Calculated properties

At the HSEsol+SOC level, K2Li2STe in P4mm shows a calculated band gap Eg of 3.1 eV. At the optB88-vdW level, BaSr3I4Br4 in Pm (remark: doubtful: it includes the strain energy of another functional's geometry) shows a formation enthalpy of -2.4 eV atom⁻¹.